| compound | case | theory | remark | ionization rate constant K<sub>iz</sub> for Maxwellian electrons at T<sub>e</sub> = 2 eV [m³/s] | ionization rate constant K<sub>iz</sub> for Maxwellian electrons at T<sub>e</sub> = 3 eV [m³/s] | ionization rate constant K<sub>iz</sub> for Maxwellian electrons at T<sub>e</sub> = 5 eV [m³/s] | ionization rate constant K<sub>iz</sub> for Maxwellian electrons at T<sub>e</sub> = 10 eV [m³/s] |
|---|---|---|---|---|---|---|---|
| gaseous InMe2I | name: iododimethylindium | binary-encounter-Bethe (BEB) theory on Hartree-Fock orbitals with an ωB97M-V threshold | not checked against measurements | 7.5e-16 | 5.1e-15 | 2.8e-14 | 1.2e-13 |